{"compound": "amorphous gallium-zinc oxide (1:2 Ga:Zn)", "system": "Zn atom (bonded to 4 O; 3.60 Å from the defect) at interstitial H (charge +1; as a hydroxyl; nearest metals Ga at 2.2 Å, Ga at 2.4 Å, Zn at 2.5 Å, Zn at 2.7 Å and Zn at 2.9 Å)", "method": "LAK on r2SCAN geometries", "remark": "such values missed their lab check; a learned potential made the glass", "quadrupole coupling C_Q of ⁶⁷Zn [MHz]": 27.4}
{"compound": "amorphous In-Zn oxide (In:Zn = 2:1)", "system": "Zn atom (bonded to 4 O; to 5 O without the defect; 3.68 Å from the defect) at an O vacancy (charge +2; the missing O was bonded to 3 In and 1 Zn; nearest metals Zn at 2.1 Å, In at 2.4 Å, In at 2.5 Å, In at 3.0 Å and Zn at 3.7 Å)", "method": "HSE06 on r2SCAN geometries", "remark": "such values missed their lab check; a learned potential made the glass; includes a lasting rearrangement of the glass", "quadrupole coupling C_Q of ⁶⁷Zn [MHz]": -14.4}
{"compound": "amorphous indium-zinc oxide (1:5 In:Zn)", "system": "Zn atom (bonded to 4 O at 1.92 to 1.98 Å) (the higher in coupling of 2 such), quenched, defect-free, sample ID 3", "method": "HSE06 on r2SCAN geometries", "remark": "such values missed their lab check; a learned potential made the glass", "quadrupole coupling C_Q of ⁶⁷Zn [MHz]": 13.6}
{"compound": "amorphous gallium-zinc oxide (2:1 Ga:Zn)", "system": "Zn atom (bonded to 3 O; to 4 O without the defect; 2.44 Å from the defect) at an O vacancy holding one H (charge +1; as H on metal; the missing O was bonded to 2 Ga and 1 Zn; nearest metals Ga at 2.1 Å, Zn at 2.4 Å, Ga at 2.5 Å, Ga at 2.6 Å and Zn at 3.2 Å)", "method": "DFT-r2SCAN", "remark": "such values missed their lab check; a learned potential made the glass", "quadrupole coupling C_Q of ⁶⁷Zn [MHz]": 53.5, "field-gradient asymmetry η": 0.37}